crystal	space group	theory	result
HfNiAu	I4mm	r2SCAN	Hf 5d projected DOS at the Fermi level (states/eV per Hf atom) 0.42; Ni 3d projected DOS at the Fermi level (states/eV per Ni atom) 0.25; Au 5d projected DOS at the Fermi level (states/eV per Au atom) 0.036
BaRhIrCu	R3m	r2SCAN	Ba 5d projected DOS at the Fermi level (states/eV per Ba atom) 0.13; Rh 4d projected DOS at the Fermi level (states/eV per Rh atom) 0.85; Ir 5d projected DOS at the Fermi level (states/eV per Ir atom) 1.06; Cu 3d projected DOS at the Fermi level (states/eV per Cu atom) 0.19
Pd₆SnSbTe	I4mm	r2SCAN	Te 5p projected DOS at the Fermi level (states/eV per Te atom) 0.46
YMgRh4In2	P4/mmm	r2SCAN	Y 4d projected DOS at the Fermi level (states/eV per Y atom) 0.19; Rh 4d projected DOS at the Fermi level (states/eV per Rh atom) 0.24; In 5s projected DOS at the Fermi level (states/eV per In atom) 0.034; In 5p projected DOS at the Fermi level (states/eV per In atom) 0.20
Hf₃O	P6₃22	r2SCAN	Hf 5d projected DOS at the Fermi level (states/eV per Hf atom) 0.65; O 2p projected DOS at the Fermi level (states/eV per O atom) 0.038
LaRh₂PdGa₄	R-3m	r2SCAN	La 5d projected DOS at the Fermi level (states/eV per La atom) 0.55; La 4f projected DOS at the Fermi level (states/eV per La atom) 0.14; Rh 4d projected DOS at the Fermi level (states/eV per Rh atom) 0.55; Pd 4d projected DOS at the Fermi level (states/eV per Pd atom) 0.21; Ga 4s projected DOS at the Fermi level (states/eV per Ga atom) 0.044; Ga 4p projected DOS at the Fermi level (states/eV per Ga atom) 0.28
Ti5NbZn2	I4/mmm	r2SCAN	Ti 3d projected DOS at the Fermi level (states/eV per Ti atom) 1.22; Nb 4d projected DOS at the Fermi level (states/eV per Nb atom) 0.86; Zn 3d projected DOS at the Fermi level (states/eV per Zn atom) 0.024
Pu₃O₅N	C2/c	r2SCAN+U	Pu 6d projected DOS at the Fermi level (states/eV per Pu atom) 0.003; Pu 5f projected DOS at the Fermi level (states/eV per Pu atom) 0.057; N 2p projected DOS at the Fermi level (states/eV per N atom) 0.054; O 2p projected DOS at the Fermi level (states/eV per O atom) 0.006